DFT results

Calculations on a bilayer of α-In2Se3 (fourfold side up) on α-In2Se3 (fourfold side down) in AbBcA AcBbA stacking (under a vertical pressure of 4 GPa, sites lettered from the bottom, anions in capitals) with optB86b-vdW (remark: not checked against measurements; a layer's own planes slip at some shifts, so it may keep its form only by symmetry; sensitive to the choice of valence shells) yield an energy (enthalpy) relative to AbBcA BaCcB stacking of 402.98 meV per unit cell and a vdW gap d_vdW (atomic plane to atomic plane) of 3.310 Å.